Simulation summary

When gaseous InMe(NEt2) (name: (diethylamido)(methyl)indium) is calculated with binary-encounter-Bethe (BEB) theory on G0W0 levels//ωB97X-D3(BJ) (remark: not checked against measurements), the total electron-impact ionization cross section at 8 eV is 0.184 Å², the total electron-impact ionization cross section at 10 eV is 0.966 Å², the total electron-impact ionization cross section at 12 eV is 1.90 Å², the total electron-impact ionization cross section at 15 eV is 4.33 Å², the total electron-impact ionization cross section at 20 eV is 9.30 Å² and the total electron-impact ionization cross section at 30 eV is 16.3 Å².
When a Si vacancy near the interface of nitrided SiO2 on the polar faces of 4H-SiC (5.8 Å into the 4H-SiC from interface 1, the Si face, (0001), of 4H-SiC against nitrided SiO2, at a site bonded to 4 C, Fermi level at the VBM of 4H-SiC, against Si) is calculated with HISS (remark: one site in one model; not checked against measurements), the ΔEf, charge state -1 is 9.44 eV, the ΔEf, charge state -2 is 12.17 eV and the ΔEf, charge state -3 is 15.93 eV.
We ran r2SCAN+rVV10 on a single Ag adatom on Ge(100)-(2×1), with one H on each dimer atom and found that its minimum adatom–Ge distance at the TS of the lowest-barrier hop is 2.72 Å, its adatom z coordinate at the saddle point of the easiest hop, with the clean surface's topmost atom at z = 0 is -0.91 Å, its Bader charge at the saddle point of the lowest-barrier hop is 0.04 e and its absolute Hirshfeld spin moment of the adatom at the saddle point of the easiest hop is 0.40 μB.
When initially bare InP(110), after adsorbing 2.7 N per nm² (1.47 nm² cell) is calculated with HSE06//r2SCAN+rVV10 (remark: a rebuilt layer, which a real surface needn't reach; r2SCAN+rVV10 missed its lab check on level shifts), the vacuum potential energy step change from the unmodified surface, relative to the deep-slab potential is -0.30 eV.
When the (V_Si–Al_Si) defect complex in 4H-silicon carbide (space group No. 186) (hexagonal and quasi-cubic Si sites, net spin 1 μB at charge 0 and 2 μB at charge -1, metastable configuration at charge 0) is calculated with HISS (remark: the same atoms are lower as another defect; may be a broken-symmetry spin state; the spin is unsure; the pair isn't bound at some charges; such values missed their lab check), the energy released on relaxing charge state 0 from the equilibrium geometry of charge state -1 to its own is 0.39 eV, the mean number of phonons emitted (Huang–Rhys factor) on relaxing in charge state 0 from the charge -1 geometry is 6.4, the energy of the effective phonon mode at charge 0, 1D configuration coordinate for the 0/-1 transition is 52 meV, the energy released on relaxing charge state -1 from the equilibrium geometry of charge state 0 to its own is 0.43 eV, the mean number of phonons emitted (Huang–Rhys factor) on relaxing in charge state -1 from the charge 0 geometry is 7.3 and the energy of the effective phonon mode at charge -1, 1D configuration coordinate for the 0/-1 transition is 52 meV.
We ran HSE06 on the (Y_Zr–P_Si) defect complex in zircon (ZrSiO4) (ground-state configuration in each charge state) (remark: the pair may not be bound; not checked against measurements) and found that its relaxation volume for q = -2, EF at the VBM is 14.2 Å³, its relaxation volume (charge state -2, electron reservoir at the CBM) is 5.4 Å³, its change in formation energy per unit tensile biaxial strain in the (001) plane for charge state -2 with the Fermi level at the valence band maximum is -179 meV/%, its strain sensitivity of the defect formation energy under [100] uniaxial tensile stress, signed minimum over orientations (q = -2, Fermi level at VBM) is -87 meV/% and its upper limit over orientations of the formation energy vs. tensile strain slope, uniaxial stress along [100], charge -2, Fermi energy at the valence band edge is -84 meV/%.
When the (V_As–Si_As) defect complex in ZB gallium arsenide (ground-state configuration in each charge state) is calculated with HSE06, the E_f(strained) − E_f(unstrained) for q = +2 at EF = E_VBM, hydrostatic ΔV/V0 = -1.5% is 143 meV, the E_f(strained) − E_f(unstrained) for q = +2 at EF = E_VBM, hydrostatic ΔV/V0 = +1.5% is -146 meV, the E_f(ε) − E_f(0) for charge state q = +2 with EF at the VBM, biaxial strain ε = -2% in the (001) plane, most favorable orientation is 308 meV, the E_f(ε) − E_f(0) for charge state q = +2 with EF at the VBM, biaxial strain ε = +2% in the (001) plane, most favorable orientation is 6 meV, the ΔE_form (-1% strain, uniaxial stress ∥ [110], q = +2, EF at VBM, most stable orientation) is 154 meV and the ΔE_form (+1% strain, uniaxial stress ∥ [110], q = +2, EF at VBM, most stable orientation) is 4 meV.
When CH3 adsorbed on Rh(111) precovered with 1.9 (Cp) per nm² (1.57 nm² cell) is calculated with rev-vdW-DF2 (remark: this method missed its lab check on clean surfaces), the adsorption energy E_ads (negative = bound) is -2.00 eV.